Simulation summary

According to HSE06 hybrid DFT, cubic La6 O12 Sb4 Te3 in Fd3̄m has a computed band gap Eg of 1.12 eV.
According to r2SCAN meta-GGA, tetragonal Ga2 Ru3 V1 in P4/mmm has a plasma frequency ωp of 4.29 eV, a √⟨v_F²⟩ of 4.92 ×10⁵ m/s, a ρλ of 14.6 ×10⁻¹⁶ Ω m², a minimum plasma energy ħω_p of 3.49 eV, a maximum plasma frequency of 4.64 eV and a ρλ product along the best axis of 13.2 ×10⁻¹⁶ Ω m².
At the r2SCAN+rVV10 level, monoclinic Se4 Te1 V1 in C2/m shows a per-atom electron population of the occupied V(3d) states of 3.7, a centroid of the occupied V 3d PDOS (EF = 0) of -1.91 eV, a per-atom electron population of the occupied Te(5s) states of 1.9, a centroid of the occupied Te 5s PDOS (EF = 0) of -12.04 eV, a per-atom electron population of the occupied Te(5p) states of 3.2 and a per-atom electron population of the occupied Se(4p) states of 4.4.
According to r2SCAN meta-GGA, tetragonal Co1 Ti1 Zn1 in P4mm has a d ln μ/d ln V of the magnetic moment μ of 1.56 and a bulk modulus B of 132 GPa.